According to MACE-MPA-0 (machine-learned potential), CrAl2N3 (Pmmn, orthorhombic) (remark: not the ground state) has a Voigt–Reuss–Hill shear modulus of 109.4 GPa and a VRH Young's modulus of 271.0 GPa. According to AM05, aluminium (Al) (pressurized to 3 GPa) has an electronic density of states near the Fermi level (within about 0.2 eV) of 0.369 states/eV per atom and a mean Fermi speed of 14.72 10⁵ m/s.